First-principles data

DFT-r2SCAN run on Sr3Ru4Ga4 intermetallic [No. 217] finished: unsigned quadrupole coupling constant (QCC) of Ru = 72.6 MHz, max. NQR freq. (Ru) = 21.8 MHz, electric field gradient V_zz at Ga = -10.6 ×10²¹ V/m², η of the EFG at Ga = 0.00, unsigned quadrupole coupling constant (QCC) of Ga = 43.9 MHz, max. NQR freq. (Ga) = 21.9 MHz
DFT-r2SCAN run on Ca3Mg3In2 intermetallic [No. 189] finished: unsigned quadrupole coupling constant (QCC) of Mg = 7.95 MHz, max. NQR freq. (Mg) = 2.35 MHz, electric field gradient V_zz at In = 4.96 ×10²¹ V/m², η of the EFG at In = 0.00, unsigned quadrupole coupling constant (QCC) of In = 92.6 MHz, max. NQR freq. (In) = 15.4 MHz